Simulation summary

an In vacancy near the interface of Al2O3 on In-terminated InP(001), 1.2 Å into the InP from interface 1, the upper cation-terminated (001) face of InP against Al2O3, at a site bonded to 2 O + 2 P by HISS (remark: one site in one model; shallow levels aren't counted; the defect moves or rebonds away from this site; includes a wider rearrangement of the stack; a charge may be bound only by the small cell) -> stable charge with the Fermi level at the VBM of InP 3 e, stable charge with the Fermi level at the CBM of InP -1 e